We ran transition-state theory on ωB97M(2)//PBE0-D3(BJ) on the gas-phase reaction AsH2(NCO) → AsH + HNCO (remark: not checked against measurements; the products need a change of spin) and found that its common logarithm of the unimolecular rate coefficient in the high-pressure limit (s⁻¹), 200 °C is -11.0, its common logarithm of the unimolecular rate coefficient in the high-pressure limit (s⁻¹), 300 °C is -6.7 and its common logarithm of the unimolecular rate coefficient in the high-pressure limit (s⁻¹), 400 °C is -3.6.